Calculated properties

According to LAK ΔSCF on r2SCAN geometries, a hydroxyl's O at interstitial H (charge -1; with two electrons trapped on metals) in low-density non-crystalline InGaZnO$_4$ (mass density 4.75 g/cm³) (remark: a learned potential made the glass; without the cell's charged background, about 0.2 eV higher per unit of positive charge; some sites may ionize in a larger cell; some sites include a lasting rearrangement of the glass; most sites are probably less stable than at charge +1) has a chemical shift of the O 1s binding energy with respect to its average in the defect-free film, averaged over the 6 O atoms bound to 1 In and 1 Zn of 0.68 eV and a chemical shift of the O 1s binding energy with respect to its average in the defect-free film, averaged over the 3 O atoms bound to 1 In and 2 Zn of 1.73 eV.
According to HSE06 ΔSCF on r2SCAN geometries, the Hf-H pair (Hf$_\text{Si}$–H$_\text{i}$) in α-quartz SiO$_2$ (charge +1, atom: O with 1 H at 1.00 Å, 1 Si at 1.71 Å and 1 Hf at 2.09 Å, 1.0 Å from the defect) (remark: such values missed their lab check) has an O 1s BE shift vs. pristine crystal of 3.14 eV.